{"compound": "4H-SiC", "space_group": "P63mc", "system": "S on C's site, 4H polytype, hexagonal (h) C site, charge +2, no free-carrier scattering, 1e20 defects/cm³, averaged over directions", "method": "PBEsol (partly with r2SCAN force constants) + T-matrix and Boltzmann transport", "remark": "the same calculation in r2SCAN missed its lab check on dopants that give free carriers; the defect's scattering is probably a little low", "LTC at 300 K with the defect modelled solely by changes in interatomic force constants [W m-1 K-1]": 321}